compound & case & theory & result \\
\hline
saddle point for the gas-phase SiBr$_3$F + HF → SiBr$_2$F$_2$ + HBr protonolysis reaction & along the singlet reaction coordinate & ωB97X-D3(BJ) & interatomic distance R(Si-Br) of the cleaving bond 2.49 Å; MBO(Si–Br) for the breaking bond 0.77; interatomic distance R(H-F) of the cleaving bond 1.05 Å; MBO(H–F) for the breaking bond 0.62; length of the forming Si–F bond 1.88 Å; Si–F Mayer bond order (forming bond) 0.60 \\
intermediate in the aqueous cleavage of the Si-Br bond of Si(SiH3)3-Br (a cluster model of silicon after a halogen's etch) by HF2⁻ & 4 further explicit waters, etchant at 1 mol/L, associative path; at this point: adduct & B3LYP-D4/C-PCM & length of the Si–Br bond to the leaving group 2.832 Å; new-bond length d(Si–F) 1.775 Å; angle between the newly formed bond and the leaving-group bond 179 deg \\
protonolysis reaction SiH(CH$_3$)$_3$(g) + HBr(g) → SiHBr(CH$_3$)$_2$(g) + CH$_4$(g) & - & ωB97X-D3(BJ) & r(Si–Br) for the bond formed in the first product 2.23 Å; Mayer bond order of the new Si-Br bond in the first product 1.08; Hirshfeld charge of Si in the first product 0.35 e; interatomic distance R(H-C) of the newly created bond in the second product 1.10 Å; Mayer bond order of the new H-C bond in the second product 1.00 \\